Zr2AgNiCu2In2 (P-4m2) by HISS → calculated band gap 0.0 eV
InAl₄AsPSb₃ (Cm) by GGA-PBEsol → calculated band gap 0.7 eV
CdSn₄Se₅ (I4/mmm) by HSE → calculated band gap 0.0 eV
PbGe2SeTe2 (I4/mmm) by SOGGA11 → calculated band gap 0.3 eV
MnTe2 (Pnnm) by HSE → calculated band gap 0.0 eV
Ti₄Mo₃ (C2/m) by HSE → calculated band gap 0.0 eV
FePdP (P4/nmm) by rVV10 → calculated band gap 0.0 eV
Na₄MgSi₂Se₆ (C2), uniaxial [100] strain of -3%, laterally clamped by B1WC → calculated band gap 3.7 eV; vs expt.: unstrained Na4MgSi2Se6 (monoclinic, C2): band gap = 2.85 eV